Computed values

Within DFT-LDA, polar orthorhombic (Pca21) ZrO2 with Pr on 6.25% of the cation sites and compensating vacancies on 1.56% of the O sites (stress-free, one quasi-random Zr30Pr2O63 cell, single domain, axis 1 the long one and 3 along the polarization as counted from fluorite) (remark: not checked against measurements) is found to have a piezoelectric constant d33 of -4.3 pm/V, a piezoelectric constant d31 of 0.1 pm/V, a piezoelectric constant d32 of -3.3 pm/V, a piezoelectric constant d15 of -1.9 pm/V, a piezoelectric constant d24 of 9.4 pm/V and a piezoelectric constant d33,f of a clamped film (along c) of -5.42 pm/V.
An In atom (bonded to 4 O at 2.02 to 2.17 Å) in amorphous indium gallium zinc oxide with an atomic ratio of In:Ga:Zn = 2:1:2 (defect-free, quenched sample 2) was studied in HSE06 on r²SCAN geometries (remark: such values missed their lab check, which had only other elements; a learned potential made the glass), where its quadrupole coupling C_Q of ¹¹⁵In equals 368 MHz.
Within ωB97M-V//ωB97X-D3(BJ), the gas-phase dissociative electron attachment e⁻ + InCl3(PMe3) → InCl3⁻ + PMe3 (remark: not checked against measurements) is found to have a thermochemical threshold energy at 0 K of -0.95 eV.
Within HSE06 on r²SCAN+rVV10 geometries, a 3-layer stack of GaSe in AbbA BccB CbbC stacking (sites lettered from the bottom, anions in capitals) (remark: not checked against measurements) is found to have a calculated band gap of 2.2 eV.
La-doped, O-deficient anatase TiO2 (2 La_Ti + 1 V_O in 8 f.u.) (lowest arrangement found, stress-free, space group P1, the ideal anatase cell's axes a ≤ b, single domain at 0 K and fixed strain) was studied in DFT-LDA (remark: the same calculation in r2SCAN+rVV10 missed its lab check; the anatase cell is probably only metastable; the anatase cell is partly reconstructed), where its permittivity between fields of ±1 MV/cm (along a) equals 23.0, its polarization induced by 1 MV/cm (along a, in the stiffer sense) equals 1.94 μC/cm², its energy density stored at 1 MV/cm (along a, in the stiffer sense) equals 0.97 J/cm³, its polarization induced by 1 MV/cm (along a, in the softer sense) equals 1.96 μC/cm² and its energy density stored at 1 MV/cm (along a, in the softer sense) equals 0.98 J/cm³.
The reaction Ru(tmm)(CO)3 → Ru(tmm)(CO)2* + CO (Ru(tmm)(CO)3 = tricarbonyl(trimethylenemethane)ruthenium) at a full inhibitor layer of butanoic acid (bound by nPrCOOH + OH* → C4H7O2* + H2O; 3.4 per nm²), less one molecule per cell, on amorphous SiO2 with 4.1×10¹⁴ OH/cm² (1.45 nm² cell, gas at 10 Pa) was studied in transition-state theory on rev-vdW-DF2//r²SCAN+rVV10 (remark: not checked against measurements; an unconfirmed saddle; one patch of a glass that a learned potential made; the slab has a lower form; with estimated vibrations), where its log10 of the rate constant of the reaction from the adsorbed state in s⁻¹ (250 °C) equals -3.8.
Si2Cl6* → 2 SiCl3* on Si-terminated Mo3Si(110) was studied in r²SCAN+rVV10//rev-vdW-DF2 (remark: the same calculation in rev-vdW-DF2 missed its lab check; only an estimate, as no saddle converged), where its activation barrier from the adsorbed reactant equals 0.56 eV and its energy of the transition state relative to the gas-phase reactant equals -0.15 eV.
Within PBEsol on r²SCAN+rVV10 geometries, rutile TiO2 with 1 Al for Ti and 1 Cl for O in 8 formula units (lowest arrangement found, stress-free, space group Cm, the ideal rutile cell's axes a ≤ b) (remark: not checked against measurements) is found to have a mean Born effective charge of O along a of -2.69 e, a mean Born effective charge of O along b of -2.69 e, a mean Born effective charge of O along c of -3.32 e, a mean Born effective charge of Cl along a of -1.25 e, a mean Born effective charge of Cl along b of -1.25 e and a mean Born effective charge of Cl along c of -1.32 e.